At the HSE06 on r2SCAN geometries level, an In atom (bonded to 6 O; 3.98 Å from the defect) at an O vacancy (charge +2; the missing O was bonded to 1 Ga and 2 Zn; nearest metals Zn at 1.9 Å, Zn at 2.0 Å, Ga at 2.2 Å, Zn at 3.3 Å and Ga at 3.5 Å) in reduced-density amorphous InGaZnO4 (ρ = 5.24 g cm⁻³) (remark: such values missed their lab check, which had only other elements; a learned potential made the glass) shows a C_Q (e²qQ/h) of ¹¹⁵In of 200 MHz.